r2SCAN predicts that Ac<sub>2</sub>O<sub>5</sub>S<sub>2</sub>Ti<sub>2</sub> in I4/mmm has a m<sub>h</sub>* (ab plane) of 0.48 m0.
r2SCAN predicts that CuO<sub>8</sub>Se<sub>2</sub>Tl in R-3 has a m<sub>h</sub>* (ab plane) of 2.5 m0 and a hole effective mass along [001] of 6.9 m0.
r2SCAN gives Na2GaRhO4 in P2/m a hole effective mass along the a axis of 1.2 m0, a hole mass along the b-axis of 3.0 m0 and an effective mass of holes along c* of 11 m0.
r2SCAN+rVV10 gives BaBeCl<sub>4</sub> in P2<sub>1</sub>/m a hole mass 5° off [10−1] of 2.7 m0, a hole mass 4° off [101] of 3.4 m0 and a hole mass along the b-axis of 7.2 m0.
r2SCAN+rVV10 gives Rb2LiBP2 in C2/m an effective hole mass along a direction tilted 10° from the c axis of 0.79 m0, a hole mass along the b-axis of 0.86 m0 and a hole eff. mass (10° from bc-plane normal) of 4.5 m0.
r2SCAN+rVV10 gives SrGa2Te2Se2 in Cccm a hole effective mass along [001] of 0.34 m0, a hole effective mass along the a axis of 1.0 m0 and a hole mass along the b-axis of 1.9 m0.
r2SCAN+rVV10 predicts that Rb3InOS2 in C2/m has a hole mass 6° off [101] of 2.4 m0, a hole mass along the b-axis of 13 m0 and a hole mass 18° off [10−1] of 14 m0.
r2SCAN predicts that MgN<sub>2</sub>Ti in R-3m has a m<sub>h</sub>* (ab plane) of 0.35 m0 and a hole effective mass along [001] of 2.2 m0.
r2SCAN+U gives Fe4GeO8 in C2/m a m* of holes at 8° from the normal to (001) of 3.6 m0, a hole mass along the b-axis of 4.5 m0 and a hole band mass in a direction inclined at 8° to [100] of 29 m0.
r2SCAN+rVV10 predicts that As<sub>4</sub>CdIn<sub>4</sub>Se in R3m has a m<sub>h</sub>* (ab plane) of 0.42 m0 and a hole effective mass along [001] of 7.7 m0.
r2SCAN+rVV10 gives Br<sub>2</sub>Cl<sub>4</sub>PtTl<sub>2</sub> in I4/mmm a m<sub>h</sub>* (ab plane) of 1.2 m0 and a hole effective mass along [001] of 5.5 m0.
r2SCAN predicts that CuPtSbSe3 in P212121 has a hole mass along the b-axis of 0.80 m0, a hole effective mass along [001] of 0.89 m0 and a hole effective mass along the a axis of 1.1 m0.
r2SCAN+rVV10 predicts that BiLaSe<sub>4</sub>Tl<sub>2</sub> in P2/m has a m* of holes at 4° from the normal to (001) of 0.31 m0 and a hole effective mass perpendicular to that direction of 0.49 m0.
r2SCAN+rVV10 gives AgLaSe<sub>3</sub>Sn in Cmcm a hole effective mass along the a axis of 0.51 m0, a hole mass along the b-axis of 0.74 m0 and a hole effective mass along [001] of 2.6 m0.
r2SCAN+rVV10 predicts that AlLa<sub>3</sub>MnSe<sub>7</sub> in P6<sub>3</sub> has a m<sub>h</sub>* (ab plane) of 2.0 m0 and a hole effective mass along [001] of 3.2 m0.
r2SCAN+rVV10 predicts that FrGeH<sub>3</sub> in Pmn2<sub>1</sub> has a hole effective mass along [001] of 0.33 m0, a hole mass along the b-axis of 0.57 m0 and a hole effective mass along the a axis of 0.77 m0.
r2SCAN predicts that CuZn2AlSe4 in I-42m has a m<sub>h</sub>* (ab plane) of 1.2 m0 and a hole effective mass along [001] of 0.79 m0.
r2SCAN predicts that CdGeO<sub>3</sub> perovskite in Pnma has a hole effective mass along [001] of 1.4 m0, a hole effective mass along the a axis of 1.8 m0 and a hole mass along the b-axis of 3.3 m0.
r2SCAN+rVV10 gives Ba<sub>5</sub>O<sub>2</sub>Sb<sub>2</sub> in C2/m a hole effective mass along [001] of 0.80 m0, a hole mass along the b-axis of 5.2 m0 and an effective mass of holes normal to the (100) plane of 7.0 m0.
r2SCAN+rVV10 gives Al<sub>2</sub>GaTe<sub>3</sub> in C2/m a hole band mass in a direction inclined at 3° to [100] of 0.34 m0, a hole mass along the b-axis of 1.1 m0 and a m* of holes at 3° from the normal to (001) of 1.6 m0.
r2SCAN+U predicts that Ga<sub>2</sub>MnO<sub>8</sub>W in Cmmm has a hole effective mass along the a axis of 1.5 m0, a hole mass along the b-axis of 2.3 m0 and a hole effective mass along [001] of 2.8 m0.
r2SCAN+rVV10 predicts that Li3CuAt4 in I-42m has a m<sub>h</sub>* (ab plane) of 2.2 m0 and a hole effective mass along [001] of 2.5 m0.
r2SCAN+rVV10 predicts that Lu<sub>2</sub>Se<sub>4</sub>Sr in Pnma has a hole effective mass along the a axis of 0.30 m0, a hole effective mass along [001] of 1.2 m0 and a hole mass along the b-axis of 2.0 m0.
r2SCAN+rVV10 gives CrSe<sub>4</sub>V in P-6m2 a m<sub>h</sub>* (ab plane) of 1.8 m0 and a hole effective mass along [001] of 1.4 m0.
r2SCAN predicts that Ba<sub>2</sub>La<sub>2</sub>MgO<sub>12</sub>Ti<sub>3</sub> in R-3m has a m<sub>h</sub>* (ab plane) of 1.8 m0 and a hole effective mass along [001] of 2.0 m0.
r2SCAN+rVV10 predicts that Br<sub>2</sub>O<sub>2</sub>PrTb in P4mm has a m<sub>h</sub>* (ab plane) of 2.1 m0 and a hole effective mass along [001] of 1.5 m0.
r2SCAN+rVV10 predicts that Cs<sub>3</sub>HoSe<sub>6</sub>Y<sub>2</sub> in C2/m has a hole effective mass along the a axis of 0.56 m0, a hole mass along the b-axis of 0.56 m0 and an effective mass of holes along c* of 4.0 m0.
r2SCAN gives Li<sub>7</sub>O<sub>6</sub>Ta in R3 a m<sub>h</sub>* (ab plane) of 5.7 m0 and a hole effective mass along [001] of 0.93 m0.
r2SCAN+U predicts that MnO<sub>5</sub>Se<sub>2</sub> in C2/c has a hole eff. mass (30° from bc-plane normal) of 2.0 m0, an effective hole mass along a direction tilted 30° from the c axis of 5.2 m0 and a hole mass along the b-axis of 31 m0.
r2SCAN+rVV10 predicts that Rb3LuP2 in Ibam has a hole effective mass along [001] of 0.51 m0, a hole effective mass along the a axis of 0.89 m0 and a hole mass along the b-axis of 5.8 m0.
r2SCAN gives AsBaO<sub>6</sub>Sb in P312 a m<sub>h</sub>* (ab plane) of 5.2 m0 and a hole effective mass along [001] of 4.8 m0.
r2SCAN+rVV10 gives β-K2SO4-type Br<sub>4</sub>Rb<sub>2</sub>Zn a hole mass along the b-axis of 0.45 m0, a hole effective mass along the a axis of 8.0 m0 and a hole effective mass along [001] of 9.0 m0.